DFT results

According to BLYP, Ti2NbNi3Cu3Al3 in Imm2 (remark: doubtful: it includes the strain energy of another functional's geometry) has a mixing energy relative to TiNiCuAl and NbNiCuAl in the F4̄3m structure of -15.15 meV per atom.